{"compound": "SnBiScTe4", "system": "isolated sheet", "method": "GGA-PBE", "remark": "doubtful", "electron affinity [eV]": 3.8}
{"compound": "CrNbN2", "space_group": "#187", "method": "MACE-MPA-0 (machine-learned potential)", "remark": "not the ground state", "polycrystalline shear modulus in the Voigt-Reuss-Hill approximation [GPa]": 98.75, "Young's modulus (Voigt–Reuss–Hill average) [GPa]": 259.0, "C11 [GPa]": 445.1, "C12 [GPa]": 186.3, "C13 [GPa]": 135.0, "C33 [GPa]": 306.2}
{"compound": "Co3Fe", "space_group": "Pm-3m", "method": "PW91", "magnetic moment [μB/atom]": 1.9}
{"compound": "Ba4Al2TaNbO12", "space_group": "#139", "method": "r²SCAN+rVV10", "polycrystalline shear modulus in the Voigt-Reuss-Hill approximation [GPa]": 118.2, "Young's modulus (Voigt–Reuss–Hill average) [GPa]": 290.1, "C11 [GPa]": 363.7, "C12 [GPa]": 89.13, "C13 [GPa]": 112.4}